Calculated properties

r2SCAN, from the optical spectrum predicts that monoclinic MgZr5N6 [C2/m] (wavelength: 633, thickness: 10) has a plasma energy of the free electrons of 5.71 eV.

r2SCANh predicts that triclinic Mg8Hg3GeS12 [P1] has a calculated band gap of 1.82 eV.

r2SCAN+rVV10 predicts that hexagonal GdInO3 (remark: the magnetic order is undecided) has a net magnetic moment of 0.47 μB/atom.

r²SCAN gives tetragonal ZrAl2Si [I-4m2] a shear modulus of 91 GPa and a Young's modulus of 216 GPa.